Calculated properties

Mg4MnO5 (C2/m) by r2SCAN+U shifted to the HSE06 gap → direct absorption edge (α = 1 μm⁻¹) 5.26 eV, theoretical absorption onset energy minus bandgap 1.15 eV, direct absorption edge (α = 10 μm⁻¹) 5.68 eV, 589 nm absorption coefficient due to k-conserving transitions 0.00 per μm, photovoltaic efficiency limit of a 0.5 μm film from direct optical transitions 0.0 %
CrSb(PO4)2 (P21/m) by r2SCAN+U shifted to the HSE06 gap → direct absorption edge (α = 1 μm⁻¹) 4.18 eV, theoretical absorption onset energy minus bandgap 0.09 eV, direct absorption edge (α = 10 μm⁻¹) 4.85 eV, 589 nm absorption coefficient due to k-conserving transitions 0.00 per μm, photovoltaic efficiency limit of a 0.5 μm film from direct optical transitions 0.0 %
C16H17ClO6 (C2) by r2SCAN+rVV10 shifted to the HSE06 gap → direct absorption edge (α = 1 μm⁻¹) 4.93 eV, theoretical absorption onset energy minus bandgap 0.04 eV, direct absorption edge (α = 10 μm⁻¹) 4.99 eV, 589 nm absorption coefficient due to k-conserving transitions 0.00 per μm, photovoltaic efficiency limit of a 0.5 μm film from direct optical transitions 0.0 %
Rb2BaCaCl6 (P21/c) by r2SCAN+rVV10 shifted to the HSE06 gap → direct absorption edge (α = 1 μm⁻¹) 6.85 eV, theoretical absorption onset energy minus bandgap 0.07 eV, direct absorption edge (α = 10 μm⁻¹) 7.41 eV, 589 nm absorption coefficient due to k-conserving transitions 0.00 per μm, photovoltaic efficiency limit of a 0.5 μm film from direct optical transitions 0.0 %
C7H6Cl2N2O (P21/c) by r2SCAN+rVV10 shifted to the HSE06 gap → direct absorption edge (α = 1 μm⁻¹) 5.01 eV, theoretical absorption onset energy minus bandgap 0.04 eV, direct absorption edge (α = 10 μm⁻¹) 5.08 eV, 589 nm absorption coefficient due to k-conserving transitions 0.00 per μm, photovoltaic efficiency limit of a 0.5 μm film from direct optical transitions 0.0 %
Ba2NbWN5 (Cmc21) by r2SCAN shifted to the HSE06 gap → direct absorption edge (α = 1 μm⁻¹) 3.05 eV, theoretical absorption onset energy minus bandgap 0.24 eV, direct absorption edge (α = 10 μm⁻¹) 3.50 eV, 589 nm absorption coefficient due to k-conserving transitions 0.00 per μm, photovoltaic efficiency limit of a 0.5 μm film from direct optical transitions 3.7 %
Na2CoF4 (Pbam) by r2SCAN+U shifted to the HSE06 gap → direct absorption edge (α = 1 μm⁻¹) 6.45 eV, theoretical absorption onset energy minus bandgap 1.37 eV, direct absorption edge (α = 10 μm⁻¹) 7.93 eV, 589 nm absorption coefficient due to k-conserving transitions 0.00 per μm, photovoltaic efficiency limit of a 0.5 μm film from direct optical transitions 0.0 %
C6H4Br2O2S (Cc) by r2SCAN+rVV10 shifted to the HSE06 gap → direct absorption edge (α = 1 μm⁻¹) 4.16 eV, theoretical absorption onset energy minus bandgap 0.17 eV, direct absorption edge (α = 10 μm⁻¹) 4.34 eV, 589 nm absorption coefficient due to k-conserving transitions 0.00 per μm, photovoltaic efficiency limit of a 0.5 μm film from direct optical transitions 0.0 %
RbSr2PuBr8 (P2/m) by r2SCAN+rVV10 shifted to the HSE06 gap → direct absorption edge (α = 1 μm⁻¹) 5.00 eV, theoretical absorption onset energy minus bandgap 1.58 eV, direct absorption edge (α = 10 μm⁻¹) 5.94 eV, 589 nm absorption coefficient due to k-conserving transitions 0.00 per μm, photovoltaic efficiency limit of a 0.5 μm film from direct optical transitions 0.1 %
Au3F8 (P21/c) by r2SCAN+rVV10 shifted to the HSE06 gap → direct absorption edge (α = 1 μm⁻¹) 3.01 eV, theoretical absorption onset energy minus bandgap 0.31 eV, direct absorption edge (α = 10 μm⁻¹) 3.59 eV, 589 nm absorption coefficient due to k-conserving transitions 0.00 per μm, photovoltaic efficiency limit of a 0.5 μm film from direct optical transitions 3.4 %
RaPbCl4 (P4/mmm) by r2SCAN shifted to the HSE06 gap with spin–orbit coupling → direct absorption edge (α = 1 μm⁻¹) 4.25 eV, theoretical absorption onset energy minus bandgap 0.48 eV, direct absorption edge (α = 10 μm⁻¹) 4.70 eV, 589 nm absorption coefficient due to k-conserving transitions 0.00 per μm, photovoltaic efficiency limit of a 0.5 μm film from direct optical transitions 0.0 %
K3ErSb2O6 (P-3m1) by r2SCAN shifted to the HSE06 gap (remark: 4f levels left out) → direct absorption edge (α = 1 μm⁻¹) 4.28 eV, theoretical absorption onset energy minus bandgap 0.49 eV, direct absorption edge (α = 10 μm⁻¹) 4.41 eV, 589 nm absorption coefficient due to k-conserving transitions 0.00 per μm, photovoltaic efficiency limit of a 0.5 μm film from direct optical transitions 0.0 %
K3AgCo2Cl8 (P-3m1) by r2SCAN+U+rVV10 shifted to the HSE06 gap → direct absorption edge (α = 1 μm⁻¹) 4.34 eV, theoretical absorption onset energy minus bandgap 0.38 eV, direct absorption edge (α = 10 μm⁻¹) 4.65 eV, 589 nm absorption coefficient due to k-conserving transitions 0.00 per μm, photovoltaic efficiency limit of a 0.5 μm film from direct optical transitions 0.0 %
Ag2SeF6 (C2/m) by r2SCAN shifted to the HSE06 gap → direct absorption edge (α = 1 μm⁻¹) 4.55 eV, theoretical absorption onset energy minus bandgap 0.63 eV, direct absorption edge (α = 10 μm⁻¹) 4.71 eV, 589 nm absorption coefficient due to k-conserving transitions 0.00 per μm, photovoltaic efficiency limit of a 0.5 μm film from direct optical transitions 0.0 %
CaVBr4 (C2/m) by r2SCAN+U+rVV10 shifted to the HSE06 gap → direct absorption edge (α = 1 μm⁻¹) 4.33 eV, theoretical absorption onset energy minus bandgap 0.24 eV, direct absorption edge (α = 10 μm⁻¹) 5.94 eV, 589 nm absorption coefficient due to k-conserving transitions 0.00 per μm, photovoltaic efficiency limit of a 0.5 μm film from direct optical transitions 0.0 %
LiCmW2O8 (P-1) by r2SCAN shifted to the HSE06 gap → direct absorption edge (α = 1 μm⁻¹) 4.75 eV, theoretical absorption onset energy minus bandgap 0.11 eV, direct absorption edge (α = 10 μm⁻¹) 5.17 eV, 589 nm absorption coefficient due to k-conserving transitions 0.00 per μm, photovoltaic efficiency limit of a 0.5 μm film from direct optical transitions 0.0 %
SrBi2Ta2O9 (Cmc21) by r2SCAN+rVV10 shifted to the HSE06 gap → direct absorption edge (α = 1 μm⁻¹) 4.19 eV, theoretical absorption onset energy minus bandgap 0.61 eV, direct absorption edge (α = 10 μm⁻¹) 4.51 eV, 589 nm absorption coefficient due to k-conserving transitions 0.00 per μm, photovoltaic efficiency limit of a 0.5 μm film from direct optical transitions 0.3 %
CaMnO3 (P6322) by r2SCAN+U shifted to the HSE06 gap → direct absorption edge (α = 1 μm⁻¹) 4.15 eV, theoretical absorption onset energy minus bandgap 0.03 eV, direct absorption edge (α = 10 μm⁻¹) 4.54 eV, 589 nm absorption coefficient due to k-conserving transitions 0.00 per μm, photovoltaic efficiency limit of a 0.5 μm film from direct optical transitions 0.0 %
C5H10Ag2N4S2 (P2/c) by r2SCAN+rVV10 shifted to the HSE06 gap → direct absorption edge (α = 1 μm⁻¹) 4.74 eV, theoretical absorption onset energy minus bandgap 0.25 eV, direct absorption edge (α = 10 μm⁻¹) 4.94 eV, 589 nm absorption coefficient due to k-conserving transitions 0.00 per μm, photovoltaic efficiency limit of a 0.5 μm film from direct optical transitions 0.0 %
C10H10BrNO3S (P-1) by r2SCAN+rVV10 shifted to the HSE06 gap → direct absorption edge (α = 1 μm⁻¹) 3.41 eV, theoretical absorption onset energy minus bandgap 0.07 eV, direct absorption edge (α = 10 μm⁻¹) 3.51 eV, 589 nm absorption coefficient due to k-conserving transitions 0.00 per μm, photovoltaic efficiency limit of a 0.5 μm film from direct optical transitions 1.5 %
NaLiPb2Br6 (R3) by r2SCAN+rVV10 shifted to the HSE06 gap → direct absorption edge (α = 1 μm⁻¹) 4.19 eV, theoretical absorption onset energy minus bandgap 0.15 eV, direct absorption edge (α = 10 μm⁻¹) 4.31 eV, 589 nm absorption coefficient due to k-conserving transitions 0.00 per μm, photovoltaic efficiency limit of a 0.5 μm film from direct optical transitions 0.0 %
MnHf4(PO4)6 (R-3) by r2SCAN+U shifted to the HSE06 gap → direct absorption edge (α = 1 μm⁻¹) 6.86 eV, theoretical absorption onset energy minus bandgap 0.81 eV, direct absorption edge (α = 10 μm⁻¹) 7.25 eV, 589 nm absorption coefficient due to k-conserving transitions 0.00 per μm, photovoltaic efficiency limit of a 0.5 μm film from direct optical transitions 0.0 %
C20H22B2N2O14 (P-1) by r2SCAN+rVV10 shifted to the HSE06 gap → direct absorption edge (α = 1 μm⁻¹) 4.06 eV, theoretical absorption onset energy minus bandgap 0.43 eV, direct absorption edge (α = 10 μm⁻¹) 4.10 eV, 589 nm absorption coefficient due to k-conserving transitions 0.00 per μm, photovoltaic efficiency limit of a 0.5 μm film from direct optical transitions 0.0 %
BaAmF5 (C2/c) by r2SCAN shifted to the HSE06 gap → direct absorption edge (α = 1 μm⁻¹) 3.84 eV, theoretical absorption onset energy minus bandgap 0.05 eV, direct absorption edge (α = 10 μm⁻¹) 7.61 eV, 589 nm absorption coefficient due to k-conserving transitions 0.00 per μm, photovoltaic efficiency limit of a 0.5 μm film from direct optical transitions 0.2 %
C9H12N4O (P-1) by r2SCAN+rVV10 shifted to the HSE06 gap → direct absorption edge (α = 1 μm⁻¹) 4.80 eV, theoretical absorption onset energy minus bandgap 0.06 eV, direct absorption edge (α = 10 μm⁻¹) 4.87 eV, 589 nm absorption coefficient due to k-conserving transitions 0.00 per μm, photovoltaic efficiency limit of a 0.5 μm film from direct optical transitions 0.0 %
C4H16Cd2O15S (C2/c) by r2SCAN+rVV10 shifted to the HSE06 gap → direct absorption edge (α = 1 μm⁻¹) 6.85 eV, theoretical absorption onset energy minus bandgap 0.40 eV, direct absorption edge (α = 10 μm⁻¹) 7.51 eV, 589 nm absorption coefficient due to k-conserving transitions 0.00 per μm, photovoltaic efficiency limit of a 0.5 μm film from direct optical transitions 0.0 %
RaWO4 (I41/a) by r2SCAN shifted to the HSE06 gap → direct absorption edge (α = 1 μm⁻¹) 6.55 eV, theoretical absorption onset energy minus bandgap 0.12 eV, direct absorption edge (α = 10 μm⁻¹) 6.66 eV, 589 nm absorption coefficient due to k-conserving transitions 0.00 per μm, photovoltaic efficiency limit of a 0.5 μm film from direct optical transitions 0.0 %
CsRbCdH4 (Cmcm) by r2SCAN shifted to the HSE06 gap → direct absorption edge (α = 1 μm⁻¹) 4.44 eV, theoretical absorption onset energy minus bandgap 0.27 eV, direct absorption edge (α = 10 μm⁻¹) 4.81 eV, 589 nm absorption coefficient due to k-conserving transitions 0.00 per μm, photovoltaic efficiency limit of a 0.5 μm film from direct optical transitions 0.0 %
Pa2OF8 (C2/m) by r2SCAN shifted to the HSE06 gap → direct absorption edge (α = 1 μm⁻¹) 5.68 eV, theoretical absorption onset energy minus bandgap 0.17 eV, direct absorption edge (α = 10 μm⁻¹) 5.81 eV, 589 nm absorption coefficient due to k-conserving transitions 0.00 per μm, photovoltaic efficiency limit of a 0.5 μm film from direct optical transitions 0.0 %
Rb3Sr2PaSe6 (C2/m) by r2SCAN+rVV10 shifted to the HSE06 gap → direct absorption edge (α = 1 μm⁻¹) 3.24 eV, theoretical absorption onset energy minus bandgap 0.25 eV, direct absorption edge (α = 10 μm⁻¹) 3.30 eV, 589 nm absorption coefficient due to k-conserving transitions 0.00 per μm, photovoltaic efficiency limit of a 0.5 μm film from direct optical transitions 3.3 %
NaGaPH (P3m1) by r2SCAN shifted to the HSE06 gap → direct absorption edge (α = 1 μm⁻¹) 3.17 eV, theoretical absorption onset energy minus bandgap 0.54 eV, direct absorption edge (α = 10 μm⁻¹) 3.65 eV, 589 nm absorption coefficient due to k-conserving transitions 0.00 per μm, photovoltaic efficiency limit of a 0.5 μm film from direct optical transitions 2.4 %
AgBiSeF2 (Cmcm) by r2SCAN shifted to the HSE06 gap → direct absorption edge (α = 1 μm⁻¹) 3.18 eV, theoretical absorption onset energy minus bandgap 0.53 eV, direct absorption edge (α = 10 μm⁻¹) 3.52 eV, 589 nm absorption coefficient due to k-conserving transitions 0.00 per μm, photovoltaic efficiency limit of a 0.5 μm film from direct optical transitions 2.9 %